Simulation summary

HISS gives H_i near the interface between amorphous SiO$_{2}$ and β-Ga$_{2}$O$_{3}$($\bar{2}$01) (5.2 Å into the β-Ga2O3 from interface 2, bonded to 1 O at charge +1, bonded to 2 Ga at charge -1) (remark: one site in one model; a metastable level in HSE06; the H stays a proton, with its electrons on the stack's own atoms; the same calculation in HSE06 missed its lab check) a transition level above valence band of β-Ga2O3 (0/-1) of 3.75 eV.